Computed values

1. Re substituting for Mo next to O substituting for Se in free-standing single-layer 2H-MoSe₂: rev-vdW-DF2 (remark: not checked against measurements) binding energy E_b for neutral defects (isolated defects minus complex) -0.10 eV